First-principles data

formula, space group, case, functional, remark, result
Pt2RhSc, "C2/m, monoclinic", -, MACE-MPA-0 (machine-learned potential), -, atomic volume 15.9 A^3/atom
Ta3W2N5, P-6m2, "neutral Ta-on-W antisite, 40-atom cell, from the pure elements", r2SCAN, -, E_form -2.73 eV
Ag2HgS4Si, "Pmn21, orthorhombic", -, HSE12s, -, calculated VBM–CBM gap 1.82 eV
Ga5LaPd, "P4/mmm, tetragonal", "Ce_La, 1 in 4", HSE06, -, "near-Fermi-level density of states (DOS, window half-width ≈ 0.4 eV) 0.389 states/eV per atom"
Mo2S5Te3W2, "P3m1, trigonal", "Bi_Te (site 3 of 3), 1 in 9", LDA, doubtful, net spin magnetic moment per cell 0.006 Bohr magnetons; max. atomic spin moment ms 0.001 Bohr magnetons
AgCuInSc, "F-43m, cubic", "Pt_Cu, 1 in 8", HISS, -, "near-Fermi-level density of states (DOS, window half-width ≈ 0.4 eV) 0.280 states/eV per atom"
Ge2La5Te, "Fmmm, orthorhombic", "Bi_Ge (site 2 of 2), 1 in 8", HSE06, -, substitutional energy -0.03 eV
PtSi2, "Fm-3m, cubic", -, PBEsol, -, "near-Fermi-level density of states (DOS, window half-width ≈ 0.4 eV) 0.330 states/eV per atom"